{"formula": "wurtzite ZnO", "sg": "P63mc", "case": "Si on Zn's site next to a vacancy of Zn, charge +1, spin 1/2, about C1 symmetry, nucleus: Zn with 4 O at 1.93 to 2.01 Å, 2.01 Å from the atom with the most spin", "xc": "r2SCAN on HSE06 geometries", "⁶⁷Zn quadrupolar coupling constant CQ [MHz]": 11.4, "spin-up minus spin-down electron count in the atom's Voronoi cell [electrons]": 0.015}